crystal & symmetry & functional & volume [Å³ per atom] \\
\hline
LiB$_{15}$ & Imma & r2SCAN & 7.8 \\